Simulation summary

HfRuGa in P-62m, (11-21) slab by the study of adsorption in HSE06+D4 (starting from r2SCAN's structures) (remark: on one of two sides that nearly tie) => adsorption energy of hydrogen from HSE06 with the D4 dispersion correction -1.21 eV
Ti₄Cr₂Ge₅ in Ibam, (1 1 0) slab by the study of adsorption in HSE06+D4 (starting from r2SCAN's structures) => adsorption energy of hydrogen from HSE06 with the D4 dispersion correction -0.33 eV
MgZn₃Se₄ in I-42m, (1 0 2) slab by the study of adsorption in HSE06+D4 (starting from r2SCAN's structures) => adsorption energy of hydrogen from HSE06 with the D4 dispersion correction 1.89 eV
Ca4Sb2Te in I-42d, (100) surface by the study of adsorption in HSE06+D4 (starting from r2SCAN's structures) (remark: at this coverage) => adsorption energy of hydrogen from HSE06 with the D4 dispersion correction 0.43 eV
Ho2Au2In in P4/mbm, (201) surface by the study of adsorption in HSE06+D4 (starting from r2SCAN's structures) => adsorption energy of hydrogen from HSE06 with the D4 dispersion correction -0.68 eV, adsorption energy of nitrogen from HSE06 with the D4 dispersion correction -0.97 eV, E_ads(H) − E_ads(N) (HSE06+D4) 0.29 eV
NaZn₄As₃ in R-3m, (10-14) slab by the study of adsorption in HSE06+D4 (starting from r2SCAN's structures) (remark: at this coverage) => adsorption energy of hydrogen from HSE06 with the D4 dispersion correction 0.86 eV
Ti4V3Mn5 in Amm2, (011) surface by the study of adsorption in HSE06+D4 (starting from r2SCAN's structures) (remark: on one of two sides that nearly tie) => adsorption energy of hydrogen from HSE06 with the D4 dispersion correction -1.08 eV, adsorption energy E_ads of OH calculated using HSE06 with the D4 dispersion correction -2.16 eV, E_ads(H) − E_ads(OH) (HSE06+D4) 1.08 eV
Ba₂ZnO₃ in C2/c, (1 0 -1) slab by the study of adsorption in HSE06+D4 (starting from r2SCAN's structures) (remark: at this coverage) => adsorption energy of hydrogen from HSE06 with the D4 dispersion correction 0.334 eV